Simulation summary

With DFT (LDA), we obtain for a film, in (100) orientation, of tantalum ruthenium germanide TaRu<sub>2</sub>Ge (about 8 Å thick (on the ordered crystal's own axes), with Os for the outermost Ru) a work function φ of 4.9 eV.

With r2SCAN+SOC, we obtain for Zr<sub>Sr</sub> in tetragonal ordered Ba<sub>0.5</sub>Sr<sub>0.125</sub>Ca<sub>0.375</sub> (space group #123) (1 in 4) a substitution energy E<sub>sub</sub> of 2.2 eV.

With EAM (force field), we obtain for the (100) surface of CoNi (space group Pnma) (8.5 Å film) a surface energy per unit area of 2.0 J m-2.

With r2SCAN+D3(BJ), we obtain for Sn<sub>P</sub> (4-fold site) in monoclinic lithium monophosphide (space group #14) (1 in 32) a total magnetization of the cell of 1 μB and a largest single-site spin moment (m<sub>max</sub>) of 0.163 μB.

With OFR2, we obtain for Pt<sub>Co</sub> in ThCr2Si2-type Co<sub>2</sub>LaSi<sub>2</sub> (space group #139) (1 in 10) a density of states within about 0.4 eV of the Fermi energy of 0.770 states/eV per atom.

With vdW-DF-cx, we obtain for the (10-10) surface of hexagonal La-Rh-In compound La<sub>3</sub>Rh<sub>2</sub>In<sub>3</sub> (space group #189) (13.2 Å film) (remark: doubtful: it includes the strain energy of another functional's geometry) a surface energy per unit area of 1.3 J m-2.

With DFT (r2SCAN), we obtain for tetragonal Al<sub>2</sub>CoIr<sub>2</sub>Ti<sub>2</sub>V (space group #115) a density of states within about 0.4 eV of the Fermi energy of 0.195 states/eV per atom, a spin polarization around the Fermi energy of 53.72 % and a largest single-site spin moment (m<sub>max</sub>) of 2.257 μB.

With HSE12s, we obtain for the (110) surface of tetragonal rubidium aluminate (space group #122) (7.9 Å film) an EA of 1.3 eV.

Calculations on the (11-20) surface of rhombohedral H<sub>2</sub>HfTe (space group #160) (8.9 Å film) with DFT-PBEsol yield an EA of 3.9 eV.

With r2SCAN+rVV10, we obtain for the (001) surface of orthorhombic yttrium nickelate (space group #62) (5.1 Å film) a largest single-site spin moment (m<sub>max</sub>) of 0.835 μB.

With DFT (LDA), we obtain for Cu10Sn3 (space group P63/m) a density of states within about 0.4 eV of the Fermi energy of 0.219 states/eV per atom.

Calculations on La<sub>Sr</sub> in orthorhombic strontium palladium indium arsenide Sr<sub>2</sub>Pd<sub>4</sub>InAs<sub>3</sub> (space group #21) (1 in 6) with DFT (r2SCAN) yield a density of states within about 0.4 eV of the Fermi energy of 0.511 states/eV per atom.